Task: estimate the r2SCAN ΔSCF on r2SCAN+rVV10 geometries result for an Al atom (in C4H10Al; bonded to 2 C, and to 2 O of the surface) of the adsorbed product of the step O-H* + AlEt3 → O-AlEt2* + C2H6 on ZrO2(001) (monoclinic, hydroxylated, bridging OH at 7.5 nm⁻²) (θ = 0.93 nm⁻²) (remark: not checked against measurements; the product may have lower forms).
Answer: aluminum 2p3/2 binding energy minus that of aluminum bonded to 3 carbon atoms in gaseous AlEt3 -1.57 eV, initial-state part of the Al 2p3/2 shift (relative to Al bonded to 3 C in gaseous AlEt3) -0.37 eV and final-state (screening) part of the Al 2p3/2 shift (relative to Al bonded to 3 C in gaseous AlEt3) -1.20 eV

Q: What does r2SCAN ΔSCF on r2SCAN+rVV10 geometries give for a surface Al atom (bonded to 3 N, and to F of the adsorbate; 0.1 Å above the adsorbate-free surface's top heavy atom) beside reacted hexafluoroacetylacetone (enol) (split into C5H2F5O2 (on Al and N) and F (on Al)) on AlN(10-10) (clean surface) (θ = 1.08 nm⁻²) (remark: its lab check passed, but had no case like this; other products may be lower)?
A: The Al 2p3/2 binding energy shift relative to the substrate peak is -0.07 eV, the ΔBE_initial(Al 2p3/2) vs. substrate peak is -0.50 eV and the final-state (screening) contribution to the Al 2p3/2 binding energy shift from the substrate line is 0.43 eV.

Q: What does PBEsol ΔSCF on r2SCAN+rVV10 geometries give for a surface Al atom (bonded to 4 O and F, and to F of the adsorbate; 3.2 Å below the adsorbate-free surface's top heavy atom) beside reacted F2 (split into 2 × F (on Al)) on a-Al2O3 (7.2 F/nm²) (θ = 0.90 nm⁻²) (remark: its lab check passed, but had no case like this; one small patch, and a learned potential made the glass; the surface is metastable, as it has a lower form; other products may be lower)?
A: The Al 2p3/2 binding energy shift relative to the substrate peak is -0.26 eV.

Q: What does r2SCAN ΔSCF on r2SCAN+rVV10 geometries give for an Al atom (bonded to 4 W of the surface) of the adsorbed product of the step AlMe* → Al* + Me* (earlier: AlMe3 monomer dissociates at its bond to Me, then the fragment gives Me to the face) on bare W(110) (coverage 0.88 per nm²) (remark: not checked against measurements; the product may have lower forms)?
A: The core-level Al 2p3/2 binding-energy shift (relative to Al bonded to 3 C in gaseous AlMe3, after adding the adsorbate-free surface's work function) is -2.84 eV, the initial-state part of the Al 2p3/2 shift (relative to Al bonded to 3 C in gaseous AlMe3, after adding the adsorbate-free surface's work function) is 1.36 eV and the final-state (screening) part of the Al 2p3/2 shift (relative to Al bonded to 3 C in gaseous AlMe3, after adding the adsorbate-free surface's work function) is -4.20 eV.

Q: What does HSE06 ΔSCF on r2SCAN+rVV10 geometries give for an Al atom (in C2H6Al; bonded to 2 C, and to 2 O of the surface) of the adsorbed product of the step AlMe3 → AlMe2* + Me* on clean wurtzite ZnO(10-10) (θ = 0.75 nm⁻²) (remark: not checked against measurements; the product may have lower forms)?
A: The binding-energy shift ΔEB of the Al 2p3/2 level relative to Al with 3 C neighbors in gaseous Me3Al is -0.78 eV.

Q: What does r2SCAN ΔSCF on r2SCAN+rVV10 geometries give for an Al atom (in AlCl; bonded to Cl, and to 3 O of the surface) of the adsorbed product of the step O-H* + O-AlCl2* → (O)2AlCl* + HCl (earlier: AlCl3 monomer binds at O-H and loses Cl as HCl) on OH-terminated amorphous InGaZnO4 (6.9 OH nm⁻²) (θ = 0.86 nm⁻²) (remark: not checked against measurements; one small patch, and a learned potential made the glass; the surface is metastable, as it has a lower form; the product may have lower forms)?
A: The Al 2p3/2 binding energy shift relative to Al bonded to 3 Cl in gas-phase AlCl3 is -4.24 eV, the initial-state Al 2p3/2 chemical shift referenced to Al bonded to 3 Cl atoms in the free AlCl3 molecule is -3.19 eV and the final-state effect on the Al 2p3/2 core-electron binding energy shift from Al bonded to 3 Cl in gaseous AlCl3 is -1.05 eV.

Task: estimate the PBEsol ΔSCF on r2SCAN+rVV10 geometries result for an Al atom (in AlCl2; bonded to 2 Cl, and to 2 O of the surface) of the adsorbed product of the step O-H* + AlCl3 → O-AlCl2* + HCl on Ge(100)-(2×1), with one OH and one H on each dimer, and every OH on the same side of the row (coverage 0.78 per nm²) (remark: not checked against measurements; the product may have lower forms).
Answer: Al 2p3/2 binding energy shift relative to Al bonded to 3 Cl in gas-phase AlCl3 -3.59 eV

Task: estimate the PBEsol ΔSCF on r2SCAN+rVV10 geometries result for an Al atom (in CH3AlCl; bonded to C and Cl, and to 2 N and Ga of the surface) of reacted AlMe2Cl (split into CH3AlCl (on Ga and N) and CH3 (on Ga)) on GaN(10-10) (clean surface) (θ = 1.01 nm⁻²) (remark: not checked against measurements; other products may be lower).
Answer: ΔBE(Al 2p3/2) vs. Al bonded to 2 C and Cl in AlMe2Cl(g) -1.58 eV

Task: estimate the PBEsol ΔSCF on r2SCAN+rVV10 geometries result for an Al atom (in CH3AlCl; bonded to C and Cl, and to 2 Si of the surface) of reacted AlMe2Cl (split into CH3AlCl (on Si) and CH3 (on Si)) on clean Si(111) 2×2, adatom/rest-atom reconstructed (θ = 0.65 nm⁻²) (remark: not checked against measurements; the real surface's full reconstruction is left out; other products may be lower).
Answer: ΔBE(Al 2p3/2) vs. Al bonded to 2 C and Cl in AlMe2Cl(g) -2.21 eV

Task: estimate the r2SCAN ΔSCF on r2SCAN+rVV10 geometries result for an Al atom (bonded to 3 C, and to O of the surface) of intact adsorbed AlMe3 on hydroxylated α-quartz SiO2(10-10) with 7.6 vicinal silanol groups per nm² (θ = 0.76 nm⁻²) (remark: not checked against measurements).
Answer: binding-energy shift ΔEB of the Al 2p3/2 level relative to Al with 3 C neighbors in gaseous Me3Al -1.35 eV, initial-state effect on the Al 2p3/2 CLBE shift, referenced to Al bonded to 3 C in AlMe3 vapor -0.46 eV and aluminum 2p3/2 core-level shift, final-state component, relative to Al bonded to 3 C in gaseous trimethylaluminum (TMA) -0.89 eV

Task: estimate the RPBE ΔSCF on r2SCAN+rVV10 geometries result for an Al atom (bonded to C and 2 Cl, and to N of the surface) of intact adsorbed AlMeCl2 on bare TiN(100) (coverage 0.86 per nm²) (remark: not checked against measurements).
Answer: core-level Al 2p3/2 binding-energy shift (relative to Al bonded to C and 2 Cl in gaseous AlMeCl2, after adding the adsorbate-free surface's work function) -4.14 eV

Q: What does PBEsol ΔSCF on r2SCAN+rVV10 geometries give for an Al atom (in CH3Al; bonded to C, and to 3 Cu of the surface) of the adsorbed product of the step AlMe2* → AlMe* + Me* (earlier: AlMe3 monomer dissociates at its bond to Me) on bare Cu(111) surface (θ = 1.14 nm⁻²) (remark: not checked against measurements; the product may have lower forms)?
A: The core-level Al 2p3/2 binding-energy shift (relative to Al bonded to 3 C in gaseous AlMe3, after adding the adsorbate-free surface's work function) is -1.61 eV.